Calculated properties

the reaction IrO(cod)* → IrO* + cod* on Ir(100), cod: 1,5-cyclooctadiene; optB88-vdW//rev-vdW-DF2 (remark: the same calculation in rev-vdW-DF2 missed its lab check; further bonds break past the saddle); E_TS − E_IS, with the adsorbed reactant as initial state 2.32 eV
reaction AlH2(N(CH3)2)* → AlH(N(CH3)2)* + H* on Al/Cu-terminated θ-CuAl2(101); RPBE//rev-vdW-DF2; E_TS − E_IS, with the adsorbed reactant as initial state 0.36 eV; transition-state energy referenced to the vapor-phase reactant -0.69 eV
reaction HfHCpCl2* → HfHCpCl* + Cl* on Hf/N-terminated HfN(100); rev-vdW-DF2 (remark: this method missed its lab check); E_TS − E_IS, with the adsorbed reactant as initial state 0.35 eV
reaction (CH3)2NNH2* → N(CH3)2* + NH2* on Ru(0001) precovered with 1.9 (MeCp) per nm², slab area 1.59 × 10⁻¹⁴ cm² per cell; optB88-vdW//rev-vdW-DF2 (remark: the same calculation in rev-vdW-DF2 missed its lab check on clean surfaces' barriers); E_TS − E_IS, with the adsorbed reactant as initial state 0.28 eV
reaction MoH2Cp2* → MoH2(cyclo[CCHCHCHCH])(Cp)* + H* on Mo(110) precovered with 4.6 NH per nm², slab area 1.75 × 10⁻¹⁴ cm² per cell; r2SCAN+rVV10//rev-vdW-DF2 (remark: the same calculation in rev-vdW-DF2 missed its lab check on clean surfaces' barriers; an adsorbate's ring lies on the surface, and has nearly left its metal; the barrier may be too high, as the path starts above the reactants' lowest state); E_TS − E_IS, with the adsorbed reactant as initial state 1.30 eV
elementary step CH3F* + * → CH3* + F* on Rh(100); RPBE//rev-vdW-DF2 (remark: a lower path, on which other bonds change too, may exist; the reactant is unbound in this method, so this means little); E_TS − E_IS, with the adsorbed reactant as initial state 1.61 eV
the reaction Ni(dmap)* → Ni(CH3N(CH3)CH2C(CH3)O)* + H* on Al-terminated NiAl(100), dmap: 1-dimethylamino-2-propoxide; rev-vdW-DF2 (remark: this method missed its lab check; the barrier may be too low, as DFT didn't follow the whole path); E_TS − E_IS, with the adsorbed reactant as initial state 1.39 eV
loss of the acetylacetonate ligand from Al(acac)(CH3)2* giving Al(CH3)2* + acac* on Al-terminated Ni2Al3(10-11), acac: acetylacetonate; RPBE//rev-vdW-DF2 (remark: DFT didn't follow the whole path); E_TS − E_IS, with the adsorbed reactant as initial state 0.88 eV; transition-state energy referenced to the vapor-phase reactant 0.01 eV
reaction Al(N(CH3)2)2* → Al(N(CH3)2)* + N(CH3)2* on Al/Rh-terminated RhAl(110) precovered with 11.9 Al per nm², slab area 1.01 × 10⁻¹⁴ cm² per cell; rev-vdW-DF2 (remark: this method missed its lab check on clean surfaces' barriers); E_TS − E_IS, with the adsorbed reactant as initial state 0.77 eV; reverse barrier height, E_b,rev, from products at infinite separation on the surface 1.07 eV; E_TS(covered) − E_TS(clean), both relative to the gas phase 0.40 eV
bond scission in adsorbed SiFI3 yielding SiI3* + F* on the Si/Ti-terminated (131) plane of the C54 polymorph of TiSi2 (Miller indices for a < b < c); r2SCAN+rVV10//rev-vdW-DF2 (remark: the same calculation in rev-vdW-DF2 missed its lab check; an adsorbate has partly split; close to its periodic image, so may depend on the cell's size; the path may rise further; it probably has a faster way to split; only an estimate, as no saddle converged); E_TS − E_IS, with the adsorbed reactant as initial state 0.71 eV
Co(CO)4* → Co(CO)3* + CO* on the (100) face of CoSi, Co/Si-terminated, with 12.8 H nm⁻² preadsorbed, slab area 1.17 × 10⁻¹⁴ cm² per cell; RPBE//rev-vdW-DF2 (remark: the layer rearranges into a higher form than its reference, and a lower one may exist; it may split as it lands; further bonds break past the saddle; the reactant is unbound in this method, so this means little); E_TS − E_IS, with the adsorbed reactant as initial state 0.44 eV
reaction Ru(acac)3* → Ru(CH3C(O)CC(CH3)O)(acac)2* + H* on Al-terminated RuAl(100) precovered with 1.9 CH3CH(CH2)CH3 per nm², 1.61 nm² cell, acac: acetylacetonate; optB88-vdW//rev-vdW-DF2 (remark: the same calculation in rev-vdW-DF2 missed its lab check on clean surfaces' barriers); E_TS − E_IS, with the adsorbed reactant as initial state 2.32 eV; E_TS(covered) − E_TS(clean), both relative to the gas phase -0.08 eV